First-principles data

| Formula | System | Method | Remark | Result |
|---|---|---|---|---|
| tin-doped anatase TiO2 (I41/amd), 1.56% Ti-site substitution, 4.6×10²⁰ cm⁻³ | non-SOC calculation, ordered array of neutral impurities, host at its undoped r2SCAN lattice constants | TASK on r2SCAN geometries | not checked against measurements | impurity potential seen by electrons 0.12 eV from E_C at a crystal momentum transfer of 0.66 Å⁻¹ (rms matrix element × V_cell) 58 eV Å³ |
| wurtzite aluminium nitride | interstitial hydrogen next to a nitrogen monovacancy, charge -1, C1 but nearly Cs symmetry, local vibrational mode: the 3rd highest of 3 | RPBE at r2SCAN's lattice | - | wave number within the harmonic approximation 1127 cm-1 |
| zincite (zinc monoxide) | zinc-site ruthenium, charge 0, spin 2, about Cs symmetry, nucleus: O with 4 Zn at 1.97 to 1.98 Å, 3.59 Å from the atom with the most spin | DD-PBE0 on HSE06 geometries | - | ¹⁷O isotropic hyperfine coupling constant -0.55 MHz; ¹⁷O dipolar hyperfine coupling T (A∥ = a_iso + 2T) -0.33 MHz; electric quadrupole interaction constant eQV_zz/h of O-17 -0.25 MHz; spin density integrated over the atom's Voronoi cell 0.004 electrons |
| initially bare monoclinic ZrO2(-111), then modified (O replaced by 2 F: 6.8 per nm²) | recoil ejection of ZrF from the surface, kick along the outward normal to the group ZrF as a whole with ligands that it shared with its neighbours, which has 4 Zr-O, 3 Zr-F and 1 F-Zr bonds to the surface and whose Zr lies 2.95 Å below the highest atom, 1.33 nm² cell at 0 K, one trajectory after a recoil of 14.21 eV, the departing fragment being the kicked atoms with any ligands that hung on them, less any that have broken away | r2SCAN molecular dynamics | may be off, as the trajectory didn't conserve energy well | normal-component kinetic energy of the leaving fragment at 107.62 fs 2.70 eV; normal-component kinetic energy of the leaving fragment at 136.34 fs 1.25 eV; normal-component kinetic energy of the leaving fragment at 175.34 fs 0.74 eV; normal-component kinetic energy of the leaving fragment at 217.34 fs 1.18 eV; normal-component kinetic energy of the leaving fragment at 253.34 fs 1.09 eV |
| gas-phase ligand exchange PtH2(CH3)Cp + AlH3 → PtH3Cp + AlH2(CH3) | - | transition-state theory with Eckart tunneling on CCSD(T)//ωB97X-D3(BJ) | not checked against measurements; one step's saddle wasn't found in DFT; its basis overbinds saddles with such heavy atoms, so the barrier is probably too low | log₁₀ of the rate coefficient in cm³ molecule⁻¹ s⁻¹ at 100 °C in the high-pressure limit -19.5; log₁₀ of the rate coefficient in cm³ molecule⁻¹ s⁻¹ at 200 °C in the high-pressure limit -18.2; log₁₀ of the rate coefficient in cm³ molecule⁻¹ s⁻¹ at 300 °C in the high-pressure limit -17.3; log₁₀ of the rate coefficient in cm³ molecule⁻¹ s⁻¹ at 400 °C in the high-pressure limit -16.7 |
| polar orthorhombic (Pca21) HfO2 with Ca on 6.25% of the cation sites and compensating vacancies on 3.12% of the O sites | (111) film at 0% biaxial strain, one quasi-random Hf30Ca2O62 cell, uniform polarization reversal with the polar and spacer layers swapping roles | r2SCAN+rVV10 | - | V/N_cation at the transition state 33.39 Å3; calculated energy gap (at the transition state) 4.30 eV |
| AlN:Te (P63mc, [Te] = 1.3×10²¹ cm⁻³, 2.78% of N sites) | neutral dopant array, unrelaxed cell (undoped r2SCAN lattice), site symmetry m, SOC off | HSE06 on r2SCAN geometries | not checked against measurements | calculated host bandgap before doping 5.582 eV; calculated gap between occupied and unoccupied bands of the doped supercell at the sampled k-points 1.427 eV |
| the reaction Pt(CH3)3(Cp)* → Pt(CH3)2(Cp)* + CH3* on Si-terminated PtSi(011) (axes b < a < c) precovered with 5.7 Cl per nm² | 1.58 nm² cell | RPBE//rev-vdW-DF2 | the surface itself rearranges; the reactant is unbound in this method, so this means little | activation energy from the adsorbed reactant 1.66 eV |